p(2×1)-O/Mo(110) (0.5 ML, threefold hollow), surface Mo atom (bonded to H, O and 10 Mo, and to O of the adsorbate; 1.1 Å below the adsorbate-free surface's top heavy atom) beside reacted CF3COOH (split into C2F3O2 (on Mo) and H (on Mo)), coverage 0.89 per nm² | r²SCAN+rVV10 (remark: other products may be lower) | bond length Mo-H: 1.85 Å | bond length Mo-O: 2.07 Å | shortest bond length Mo-Mo: 2.64 Å | longest bond length Mo-Mo: 3.24 Å | bond length Mo-O (to the adsorbate): 2.34 Å